compound & case & theory & remark & ε(0/-1) − E_VBM of bixbyite In2O3 [eV] & transition level below conduction band of bixbyite In2O3 (0/-1) [eV] & Fermi level above the amorphous Al2O3 VBM at which charge states 0 and -1 have equal formation energy [eV] & depth of the (0/-1) defect level below the conduction band edge of amorphous Al2O3 [eV] \\
\hline
hydrogen interstitial (H_i) in the vicinity of the bixbyite In2O3(001)–amorphous Al2O3 interface & site in a-Al2O3 at 1.2 Å from interface no. 1, bound to 1 O in the +1 state and to 2 In in the -1 state & hybrid DFT (HSE06) & one site in one model; a metastable level; its depth differs with its charge; this method missed its lab check & 1.78 & 0.82 & 1.91 & 3.53 \\